{"compound": "ScGa2AlN4", "space_group": "P3m1", "system": "-3% biaxial strain in the (0001) plane", "method": "DD-RSH-CAM", "calculated direct band gap [eV]": 4.258}
{"compound": "Ba₃OTe₂", "space_group": "P3̄m1, no. 164", "method": "PBEsol", "mh* (harmonic average over directions) [m_e]": 0.422}